Simulation summary

P4S5 (space group P21/m), +3.6% shear strain between [100] and [010] by rev-vdW-DF2 (remark: doubtful) -> hole mass (harmonic mean over directions) 1.760 m_e
Lu2Si2O7 (space group C2/m), -1.2% uniaxial strain along [100] by DFT (PBEsol) -> lowest optical phonon at the zone centre (negative if imaginary) 89.94 cm⁻¹, mean electronic relative permittivity 3.317, long-wavelength refractive index (mean over directions) 1.821; vs measured: Lu2Si2O7 (C2/m): refractive index 1.74 (Ce-doped)
cubic ZnSe2 (space group Pa-3), on the lattice of CdSe2 by HSEsol -> calculated band gap 1.44 eV
rhombohedral TaVCSi (space group R3m), -2% uniaxial strain along [0001] by DFT (PBE) -> density of states within about 0.2 eV of the Fermi level 0.859 states/eV per atom, mean Fermi velocity 3.612 10⁵ m/s, energy relative to the unstrained cell 2.356 meV/atom, uniaxial stress, positive in tension -3.087 GPa
orthorhombic GeS2 (space group Ibam), +1.2% biaxial strain in the (001) plane by r²SCAN+D3(BJ) -> lattice constant a 6.010 Å, lattice constant b 9.023 Å, lattice constant c 5.854 Å, density 2.861 g/cm³, mean distance to the nearest neighbour 2.227 Å, shortest distance from Ge to its first shell of neighbours 2.227 Å; vs measured: unstrained GeS2 (phase not stated): density 3.01 g/cm³
A15 V3Sb by DFT (PBEsol) (remark: doubtful) -> density of states within about 0.2 eV of the Fermi level 0.609 states/eV per atom
monoclinic ordered ZnS0.6Se0.4 (space group Cm), +1% uniaxial strain along [001] by DFT (r2SCAN) -> volume 20.9 Å³/atom
CaFe4Sb12 (space group Im-3) by DFT (PBE) -> net moment 0.11 μB/atom